[r2SCAN+rVV10] HgBe3F6 (No. 160): atomic volume = 17.1 Å3/atom
[PBEsol] In3O2 (No. 164): net magnetic moment μ = 0.00 Bohr magnetons per atom
[r2SCAN] Zn2TiGeN4 (No. 7): net magnetic moment μ = 0.00 Bohr magnetons per atom
[r2SCAN+rVV10] Sn3SbTe2 (Immm), (010) surface: surface formation energy = 0.42 J/m2